First-principles data

## Pm-3m KMgF3 (100)/F-43m HfPdSn (100) interface
r²SCAN+rVV10 with HSE06 band edges results
valence band step from HfPdSn to KMgF3: -6.33 eV
conduction band step from HfPdSn to KMgF3: 2.88 eV

## P6/mmm LaZn5 (10-10)/R-3m CdCl2 (0001) interface, coincidence cell 2
r²SCAN+rVV10 results
remark: this method failed a lab check: work of separation
work of separation W_sep: 0.888 J/m^2

## P-3m1 PtS2 (0001)/P-3m1 Pd3P2S8 (0001) interface
r²SCAN+rVV10 with HSE06 band edges results
valence band step from Pd3P2S8 to PtS2: 1.23 eV
conduction band step from Pd3P2S8 to PtS2: -0.0891 eV

## KY2NiC5 in Pmn21
DFT (r2SCAN) results
formation enthalpy: -0.2 eV atom⁻¹

## P4/nmm NdOBr (001)/F-43m CdTe (100) interface
r²SCAN+rVV10 results
work of separation W_sep: 0.188 J/m^2
closest atomic contact across the interface: 3.23 Å
dipole potential step across the interface: -0.354 eV

## Al0.375In0.625P–GaSb0.0625As0.9375 heterointerface, strained to GaAs (001)
HSE06 + spin-orbit coupling results
conduction band step from Al0.375In0.625P to GaSb0.0625As0.9375: -0.335 eV
valence band step from GaSb0.0625As0.9375 to Al0.375In0.625P: -0.717 eV
calculated bandgap of Al0.375In0.625P: 2.19 eV
calculated bandgap of GaSb0.0625As0.9375: 1.13 eV

## Fm-3m Cu (100)/Pnma GdAlO3 (100) interface
r²SCAN+rVV10 results
closest atomic contact across the interface: 2.00 Å
dipole potential step across the interface: 0.719 eV

## Pnma SrHfO3 (001)/F-43m SiGe (110) interface
r²SCAN+rVV10 with HSE06 band edges results
valence band step from SiGe to SrHfO3: -4.16 eV
conduction band step from SiGe to SrHfO3: 0.579 eV

## Ga0.0625In0.9375As–Ga0.6875In0.3125Sb heterointerface, strained to In0.875Al0.125As (001)
HSE06 + spin-orbit coupling results
conduction band step from Ga0.0625In0.9375As to Ga0.6875In0.3125Sb: 0.848 eV
valence band step from Ga0.6875In0.3125Sb to Ga0.0625In0.9375As: -0.787 eV
calculated bandgap of Ga0.0625In0.9375As: 0.322 eV
calculated bandgap of Ga0.6875In0.3125Sb: 0.383 eV

## I4/mmm NbGa3(001) on Fm-3m CaO(100)
r²SCAN+rVV10 results
remark: this method failed a lab check: work of separation
work of separation W_sep: 0.696 J/m^2

## 1L-In2Se3-oct/1L-WSSe
r²SCAN+rVV10 with HSE06 band edges results
remark: unreliable, as it has next to no gap
conduction band step from WSSe to In2Se3-oct: -1.76 eV

## Fm-3m NiSi2 (111)/Fd-3m C (111) interface
r²SCAN+rVV10 results
closest atomic contact across the interface: 1.93 Å

## Fm-3m SrO (100)/I23 Bi12GeO20 (100) interface
r²SCAN+rVV10 results
work of separation W_sep: 0.832 J/m^2
closest atomic contact across the interface: 2.21 Å
dipole potential step across the interface: -1.70 eV

## Fm-3m YSb(100) on Fd-3m Ge(100)
r²SCAN+rVV10 results
closest atomic contact across the interface: 2.77 Å
dipole potential step across the interface: -0.512 eV

## P21/m Pt6Si5(001) on P63/mmc GaS(0001)
r²SCAN+rVV10 results
closest atomic contact across the interface: 2.35 Å
dipole potential step across the interface: 1.06 eV

## P4/nmm LiOH (001)/R-3m RbLaO2 (10-14) interface
r²SCAN+rVV10 with HSE06 band edges results
valence band step from RbLaO2 to LiOH: -2.65 eV
conduction band step from RbLaO2 to LiOH: -1.21 eV

## P63/mmc NbSe2(0001) on P63/mmc Re(10-10), fit 2
r²SCAN+rVV10 results
work of separation W_sep: 2.06 J/m^2
closest atomic contact across the interface: 2.41 Å
Φ(NbSe2) − Φ(Re): 0.942 eV

## polar orthorhombic hafnia-type ZrO2 (210)–Pt (001) interface
r²SCAN+rVV10 with HSE06 band edges results
barrier height ΦBn: 2.73 eV

## GaSb0.5625As0.4375–Al0.75In0.25As heterointerface, strained to In0.125Ga0.875As (001)
HSE06 + spin-orbit coupling results
conduction band step from GaSb0.5625As0.4375 to Al0.75In0.25As: 0.0520 eV
valence band step from Al0.75In0.25As to GaSb0.5625As0.4375: 1.03 eV
calculated bandgap of GaSb0.5625As0.4375: 0.791 eV
calculated bandgap of Al0.75In0.25As: 1.88 eV

## SrLa5Ga5HfO18 in P3
DFT (r2SCAN) results
cell volume per atom: 12 Å³/atom

## P4/nmm BiOI (001)/I41/a BaWO4 (001) interface
r²SCAN+rVV10 with HSE06 band edges results
valence band step from BaWO4 to BiOI: 0.931 eV
conduction band step from BaWO4 to BiOI: -3.27 eV

## F-43m ZnS (110)/C2/c ZnSiO3 (100) interface
r²SCAN+rVV10 results
closest atomic contact across the interface: 1.96 Å

## Fm-3m ScN (100)/P63mc ZnO (10-10) interface
r²SCAN+rVV10 with HSE06 band edges results
valence band step from ZnO to ScN: 1.77 eV
conduction band step from ZnO to ScN: 0.176 eV

## Fm-3m CaSe (100)/Pnma SrSnO3 (010) interface
r²SCAN+rVV10 results
work of separation W_sep: 1.90 J/m^2
closest atomic contact across the interface: 2.38 Å
dipole potential step across the interface: 0.587 eV